First-principles data

An O atom (bonded to 1 Ga and 3 Zn; 3.55 Å from the defect) at an O vacancy (charge 0; the missing O was bonded to 1 In, 1 Ga and 1 Zn; nearest metals In at 1.6 Å, Ga at 1.6 Å, Zn at 2.7 Å, Zn at 3.1 Å and Ga at 3.4 Å) in non-crystalline InGaZnO4 was studied in DFT-r2SCAN (remark: such values missed their lab check; a learned potential made the glass), where its ¹⁷O C_Q equals 1.61 MHz and its asymmetry η_Q of the quadrupole coupling tensor equals 0.62. An O atom (bonded to 1 In and 2 Zn; 2.62 Å from the defect) at interstitial H (charge -1; as a hydroxyl; nearest metals Zn at 2.2 Å, In at 2.4 Å, In at 2.6 Å, Ga at 2.7 Å and Zn at 3.2 Å) in amorphous mixed oxide of indium, gallium and zinc in the atomic proportions 4:1:1 was studied in HSE06 on r²SCAN geometries (remark: such values missed their lab check; a learned potential made the glass; the structure isn't a minimum in HSE06; metals trap two of the electrons, and in HSE06 such forms are almost never as stable as charge +1; includes a lasting rearrangement of the glass), where its ¹⁷O C_Q equals 4.89 MHz. An O atom (neighbours Ga at 1.78 Å (which has 4 O), Zn at 2.00 Å (5 O), In at 2.08 Å (6 O); 3.02 Å from the defect) at interstitial H (charge -1; as H on metal; nearest metals Ga at 1.6 Å, Ga at 2.4 Å, Zn at 2.5 Å, Zn at 3.0 Å and In at 3.5 Å) in amorphous mixed oxide of indium, gallium and zinc in the atomic proportions 2:2:1 was studied in LAK on r²SCAN geometries (remark: such values missed their lab check; a learned potential made the glass; usually not the lowest form at this charge; includes a lasting rearrangement of the glass; the sign means little, as η is near 1), where its ¹⁷O C_Q equals -3.72 MHz and its asymmetry η_Q of the quadrupole coupling tensor equals 0.97. An O atom (bonded to 2 In and 2 Zn at 1.92 to 2.16 Å) in amorphous InZnO_x (In/Zn = 1/2) (defect-free, quenched sample 1) was studied in r²SCAN with semicore states (remark: such values missed their lab check; a learned potential made the glass), where its ¹⁷O C_Q equals 1.93 MHz. Within LAK on r²SCAN geometries, an O atom (bonded to 2 In and 1 Ga; 2.57 Å from the defect) at an O vacancy holding two H (charge 0; as two H on metals; the missing O was bonded to 1 In, 2 Ga and 1 Zn; nearest metals Ga at 1.8 Å, Ga at 2.1 Å, In at 2.1 Å, Zn at 2.6 Å and Zn at 3.6 Å) in amorphous mixed oxide of indium, gallium and zinc in the atomic proportions 1:2:1 (remark: such values missed their lab check; a learned potential made the glass) is found to have a ¹⁷O C_Q of 4.73 MHz. An O atom (bonded to 3 Ga; 2.58 Å from the defect) at an O vacancy (charge 0; the missing O was bonded to 3 Ga; nearest metals Ga at 1.5 Å, Ga at 1.6 Å, Ga at 2.2 Å, Ga at 3.5 Å and Ga at 3.9 Å) in amorphous In-Ga oxide (In:Ga = 1:5) was studied in DFT-r2SCAN (remark: such values missed their lab check; a learned potential made the glass), where its ¹⁷O C_Q equals 6.07 MHz and its asymmetry η_Q of the quadrupole coupling tensor equals 0.16. Within DFT-r2SCAN, an O atom (bonded to 3 Ga; 3.42 Å from the defect) at interstitial H (charge +1; as a hydroxyl; nearest metals Zn at 2.4 Å, Ga at 2.6 Å, Ga at 2.6 Å, Zn at 2.8 Å and Zn at 2.8 Å) in amorphous Ga-Zn oxide (Ga:Zn = 5:1) (remark: such values missed their lab check; a learned potential made the glass) is found to have a ¹⁷O C_Q of 6.10 MHz and an asymmetry η_Q of the quadrupole coupling tensor of 0.69. Within HSE06 on r²SCAN geometries, an O atom (bonded to 2 In and 2 Zn at 1.95 to 2.18 Å) in amorphous mixed oxide of indium, gallium and zinc in the atomic proportions 3:1:1 (defect-free, quenched sample 3) (remark: such values missed their lab check; a learned potential made the glass) is found to have a ¹⁷O C_Q of -2.18 MHz. Within DFT-r2SCAN, an O atom (bonded to 3 Ga at 1.83 to 2.03 Å) in amorphous GaZnO_x (Ga/Zn = 2/1) (defect-free, quenched sample 2) (remark: such values missed their lab check; a learned potential made the glass) is found to have a ¹⁷O C_Q of 6.05 MHz and an asymmetry η_Q of the quadrupole coupling tensor of 0.47. Within HSE06 on r²SCAN geometries, an O atom (bonded to 1 In, 1 Ga and 1 Zn at 1.85 to 2.08 Å) (the higher in coupling of 2 such) in amorphous In-Ga-Zn oxide (In:Ga:Zn = 3:1:2) (defect-free, quenched sample 6) (remark: such values missed their lab check; a learned potential made the glass) is found to have a ¹⁷O C_Q of 5.32 MHz. Within HSE06 on r²SCAN geometries, an O atom (neighbours Zn at 1.97 Å (which has 3 O), In at 2.08 Å (5 O), In at 2.11 Å (5 O), Zn at 2.30 Å (5 O); 2.43 Å from the defect) at an O vacancy holding one H (charge +1; as H on metal; the missing O was bonded to 1 In and 3 Zn; nearest metals Zn at 1.9 Å, Zn at 2.0 Å, Zn at 2.1 Å, Zn at 2.7 Å and In at 3.0 Å) in amorphous InZnO_x (In/Zn = 1/1) (remark: such values missed their lab check; a learned potential made the glass; includes a lasting rearrangement of the glass) is found to have a ¹⁷O C_Q of 2.33 MHz and an asymmetry η_Q of the quadrupole coupling tensor of 0.71. An O atom (bonded to 2 In and 2 Zn; 3.40 Å from the defect) at an O vacancy holding two H (charge +2; as one H on metal and a hydroxyl; the missing O was bonded to 2 In, 1 Ga and 1 Zn; nearest metals In at 2.1 Å, Zn at 2.2 Å, In at 2.2 Å, Ga at 2.4 Å and Ga at 3.7 Å) in amorphous mixed oxide of indium, gallium and zinc in the atomic proportions 10:1:1 was studied in LAK on r²SCAN geometries (remark: such values missed their lab check; a learned potential made the glass), where its ¹⁷O C_Q equals 3.02 MHz. Within DFT-r2SCAN, an O atom (bonded to 3 Zn; 3.37 Å from the defect) at an O vacancy (charge +2; the missing O was bonded to 2 Ga and 2 Zn; nearest metals Zn at 2.4 Å, Ga at 2.4 Å, Zn at 2.5 Å, Ga at 3.0 Å and Zn at 3.1 Å) in amorphous mixed oxide of indium, gallium and zinc in the atomic proportions 1:3:6 (remark: such values missed their lab check; a learned potential made the glass) is found to have a ¹⁷O C_Q of 5.02 MHz and an asymmetry η_Q of the quadrupole coupling tensor of 0.56. Within HSE06 on r²SCAN geometries, an O atom (bonded to 1 In, 1 Ga and 1 Zn; 3.12 Å from the defect) at an O vacancy (charge +2; the missing O was bonded to 2 In, 1 Ga and 1 Zn; nearest metals Ga at 2.1 Å, In at 2.3 Å, Zn at 2.5 Å, In at 2.7 Å and Ga at 3.6 Å) in amorphous mixed oxide of indium, gallium and zinc in the atomic proportions 1:3:2 (remark: such values missed their lab check; a learned potential made the glass; includes a lasting rearrangement of the glass) is found to have a ¹⁷O C_Q of 5.13 MHz. An O atom (bonded to 2 Ga and 1 Zn; 3.73 Å from the defect) at interstitial H (charge +1; as a hydroxyl; nearest metals Ga at 2.4 Å, Ga at 2.7 Å, In at 2.7 Å, Zn at 2.8 Å and Ga at 2.9 Å) in amorphous mixed oxide of indium, gallium and zinc in the atomic proportions 2:3:1 was studied in HSE06 on r²SCAN geometries (remark: such values missed their lab check; a learned potential made the glass), where its ¹⁷O C_Q equals 5.22 MHz. Within LAK on r²SCAN geometries, an O atom (bonded to 3 In and 1 Zn; 3.32 Å from the defect) at an O vacancy (charge 0; the missing O was bonded to 3 In and 1 Zn; nearest metals In at 1.7 Å, In at 1.9 Å, Zn at 2.2 Å, In at 2.7 Å and In at 3.5 Å) in amorphous mixed oxide of indium, gallium and zinc in the atomic proportions 5:1:3 (remark: such values missed their lab check; a learned potential made the glass) is found to have a ¹⁷O C_Q of -1.62 MHz. An O atom (bonded to 2 In and 2 Ga; 2.43 Å from the defect) at an O vacancy (charge +2; the missing O was bonded to 1 In and 2 Ga; nearest metals In at 1.9 Å, Ga at 2.0 Å, Ga at 2.1 Å, In at 3.3 Å and In at 3.4 Å) in amorphous In-Ga oxide (In:Ga = 1:2) was studied in LAK on r²SCAN geometries (remark: such values missed their lab check; a learned potential made the glass; includes a lasting rearrangement of the glass), where its ¹⁷O C_Q equals -1.42 MHz. An O atom (bonded to 4 Zn; 3.03 Å from the defect) at an O vacancy holding one H (charge -1; as H on metal; the missing O was bonded to 1 Ga and 2 Zn; nearest metals Ga at 1.9 Å, Zn at 2.0 Å, Zn at 2.5 Å, Zn at 3.5 Å and Zn at 3.6 Å) in amorphous mixed oxide of indium, gallium and zinc in the atomic proportions 1:1:4 was studied in HSE06 on r²SCAN geometries (remark: such values missed their lab check; a learned potential made the glass; metals trap two of the electrons, and in HSE06 such forms are almost never as stable as charge +1; includes a lasting rearrangement of the glass), where its ¹⁷O C_Q equals 1.24 MHz. An O atom (bonded to 3 Ga; 2.88 Å from the defect) at an O vacancy holding one H (charge +1; as H on metal; the missing O was bonded to 3 Ga; nearest metals Ga at 1.8 Å, Ga at 2.0 Å, Ga at 2.3 Å, Ga at 3.1 Å and Ga at 3.2 Å) in non-crystalline Ga2O3 was studied in HSE06 on r²SCAN geometries (remark: such values missed their lab check; a learned potential made the glass), where its ¹⁷O C_Q equals 5.11 MHz. Within DFT-r2SCAN, an O atom (bonded to 1 In and 2 Zn at 1.88 to 2.07 Å) in amorphous InZnO_x (In/Zn = 2/1) (defect-free, quenched sample 2) (remark: such values missed their lab check; a learned potential made the glass; the sign means little, as η is near 1) is found to have a ¹⁷O C_Q of 2.39 MHz and an asymmetry η_Q of the quadrupole coupling tensor of 0.93. An O atom (bonded to 1 Ga and 3 Zn; 3.12 Å from the defect) at interstitial H (charge +1; as a hydroxyl; nearest metals Zn at 2.5 Å, Zn at 2.7 Å, Zn at 2.8 Å, Ga at 2.8 Å and Ga at 3.1 Å) in amorphous GaZnO_x (Ga/Zn = 1/2) was studied in DFT-r2SCAN (remark: such values missed their lab check; a learned potential made the glass; includes a lasting rearrangement of the glass), where its ¹⁷O C_Q equals -3.33 MHz and its asymmetry η_Q of the quadrupole coupling tensor equals 0.34. An O atom (bonded to 3 In and 1 Zn; 3.23 Å from the defect) at an O vacancy (charge 0; the missing O was bonded to 1 In and 3 Zn; nearest metals Zn at 1.5 Å, Zn at 1.6 Å, In at 2.0 Å, Zn at 3.1 Å and Ga at 3.6 Å) in amorphous mixed oxide of indium, gallium and zinc in the atomic proportions 2:1:2 was studied in LAK on r²SCAN geometries (remark: such values missed their lab check; a learned potential made the glass), where its ¹⁷O C_Q equals -1.63 MHz. Within DFT-r2SCAN, an O atom (bonded to 3 In and 1 Zn; 2.37 Å from the defect) at interstitial H (charge +1; as a hydroxyl; nearest metals In at 2.4 Å, In at 2.5 Å, In at 2.6 Å, In at 2.8 Å and In at 3.3 Å) in amorphous InZnO_x (In/Zn = 5/1) (remark: such values missed their lab check; a learned potential made the glass) is found to have a ¹⁷O C_Q of -2.80 MHz and an asymmetry η_Q of the quadrupole coupling tensor of 0.72. An O atom (neighbours Ga at 1.83 Å (which has 4 O), Ga at 1.89 Å (5 O), Zn at 2.16 Å (4 O); 2.3 Å from the defect) at an O vacancy holding two H (charge 0; as two H on metals; the missing O was bonded to 3 Ga; nearest metals Ga at 1.8 Å, Ga at 2.0 Å, Ga at 2.4 Å, Ga at 2.8 Å and Zn at 3.2 Å) in amorphous In-Ga-Zn oxide (In:Ga:Zn = 1:4:1) was studied in HSE06 on r²SCAN geometries (remark: such values missed their lab check; a learned potential made the glass), where its ¹⁷O C_Q equals 4.99 MHz and its asymmetry η_Q of the quadrupole coupling tensor equals 0.23.